Computed values

When a scandium-for-lanthanum substitution (Sc_La) in hexagonal La2O3 (charge -1, spin 1/2, about Cs symmetry, nucleus: La with 7 O at 2.34 to 2.84 Å, with the most spin) is calculated with DD-PBE0 on HSE06 geometries (remark: hardly checked against measurements for such a metal; the cell is far too small for this state; the orbital term is left out, and may be large; the isotropic part lacks core polarization), the A_iso(¹³⁹La) is 9.86 MHz and the b(¹³⁹La) (A∥ = a_iso + 2b) is 4.99 MHz.

We ran HSE06 on r2SCAN geometries on a Ga atom (bonded to 4 O; 3.65 Å from the defect) at an O vacancy holding one H (charge +1; as H on metal; the missing O was bonded to 2 Ga and 2 Zn; nearest metals Zn at 1.9 Å, Ga at 1.9 Å, Zn at 2.4 Å, Ga at 2.4 Å and Zn at 3.4 Å) in amorphous Ga-Zn-O with Ga:Zn = 2:1 (remark: such values missed their lab check; a learned potential made the glass; the sign means little, as η is near 1) and found that its ⁷¹Ga quadrupolar coupling constant C_Q is -9.3 MHz.

We ran r2SCAN meta-GGA on a freestanding [100]-oriented nanowire, 1.34 nm in diameter, of intermetallic Os2Al3 (I4/mmm, tetragonal) (modeled as a periodic Al19Os13 cell of 32 atoms) (remark: this method missed its lab check on elements' work functions; magnetic here, unlike the bulk, perhaps spuriously) and found that its work function is 4.35 eV.

We ran r2SCAN+rVV10 on the reaction O-H* + AlMe3 → O-AlMe2* + CH4 (first ligand exchange) on Si0.5Ge0.5(100) bearing OH at every dimer Si and H at every dimer Ge, on alternate sides of the dimer row (1.22 nm² surface cell) (remark: one random arrangement of the alloy) and found that its ZPE contribution to the surface reaction barrier Ea, referenced to the adsorbed reactant is -0.11 eV, its ZPE(TS) − ZPE(separated reactants) is -0.01 eV, its change in the pre-reaction adsorption energy on including ZPE is 0.10 eV and its difference in zero-point energy between the separated products and the separated reactants (products minus reactants) is 0.07 eV.

We ran r2SCAN molecular dynamics on one impact of a neutral 75 eV Ar atom on Cl/Si(100)-(2×1) (two Cl per dimer, one on each atom) (impinging along the normal 0.1 Å from the top atom (Cl), path 0.10 Å from Cl raised 1.9 Å above the top and 0.67 Å from Si at the top, 0 K substrate, depth positive below the host's top atom, negative above) (remark: one trajectory, not a mean) and found that its kinetic energy of the projectile at t = 37.2 fs is 0.83 eV, its kinetic energy of the projectile at t = 69.6 fs is 0.67 eV, its kinetic energy of the projectile at t = 152.2 fs is 0.36 eV, its kinetic energy of the projectile at t = 236.2 fs is 0.30 eV, its kinetic energy of the projectile at t = 278.2 fs is 0.32 eV and its kinetic energy of the projectile at t = 362.2 fs is 0.44 eV.

We ran ωB97M-V/SMD//B3LYP-D4 on the silicon nitride wet-etch step in which H2O cleaves the Si-N bond of the model cluster SiF3-N(SiH3)2 in aqueous solution (1 additional explicit water molecule(s), neat water, associative pathway) (remark: this method missed its lab check) and found that its Eel(reactant complex) − Eel(separated reactants) is -18.8 kJ/mol, its ΔEel (separated reactants → INT1 adduct) is -32.7 kJ/mol, its electronic energy of TS2 (2 H transfers) relative to the separated reactants is 6.2 kJ/mol, its electronic energy of the addition intermediate Int2 relative to the separated-reactant asymptote is -49.1 kJ/mol, its ΔEel of the Si–N bond-breaking transition state TS3 vs. separated reactants is -41.4 kJ/mol and its electronic energy ΔE of the product complex referenced to the free reactants is -72.8 kJ/mol.

We ran HSE06-D3(BJ) on the band of the Si-O stretch of O bonded to Hf and Si (mixed with the antisymmetric Hf-O stretch of O bonded to Hf and Si; the lower in wavenumber of 2 such; one mode per cell) at the reacting site after the step (O)2HfCl2* + H2O → (O)2HfCl(OH)* + HCl (earlier: HfCl4 binds at O-H and loses Cl as HCl, then the grafted group loses Cl as HCl to another O-H) on amorphous SiO2 surface with 4.1 OH groups per nm² (cell area 1.5 nm²) (remark: one small patch, and a learned potential made the glass; the product may have lower forms) and found that its average length of the bonds undergoing the stretching vibration is 1.595 Å.

We ran HISS on Si on Hf's site next to Si on Hf's site in monoclinic HfO2 (P21/c) (net spin 0 μB at charge 0 and 1 μB at charge -1) (remark: one charge is never the lowest (negative U); one vibration describes it poorly; other motions may carry the capture; the host also self-traps holes; from an extrapolated curve; such barriers missed their lab check, and real ones can be far lower) and found that its Marcus barrier for hole capture in charge state -1 is 0.58 eV.